{"formula": "Y6TaO12", "sg": "No. 148", "xc": "DFT (r2SCAN)", "S11 + S12 at 0 K [1/TPa]": 3.22, "compliance coefficient S13 (0 K) [1/TPa]": -1.12, "compliance coefficient S33 (0 K) [1/TPa]": 4.41}
{"formula": "CoSO4", "sg": "Pnma", "xc": "r2SCAN+U", "compliance coefficient S11 (0 K) [1/TPa]": 7.55, "compliance coefficient S22 (0 K) [1/TPa]": 10.4, "compliance coefficient S33 (0 K) [1/TPa]": 11.1, "compliance coefficient S12 (0 K) [1/TPa]": -2.55, "compliance coefficient S13 (0 K) [1/TPa]": -3.53, "compliance coefficient S23 (0 K) [1/TPa]": -2.05}
{"formula": "ordered Sn0.25Ge0.75", "sg": "No. 115", "xc": "DFT (r2SCAN)", "S11 + S12 at 0 K [1/TPa]": 9.22, "compliance coefficient S13 (0 K) [1/TPa]": -3.56, "compliance coefficient S33 (0 K) [1/TPa]": 12.5}
{"formula": "3R-CaSi2", "sg": "R-3m", "xc": "DFT (r2SCAN)", "S11 + S12 at 0 K [1/TPa]": 5.91, "compliance coefficient S13 (0 K) [1/TPa]": -1.01, "compliance coefficient S33 (0 K) [1/TPa]": 7.56}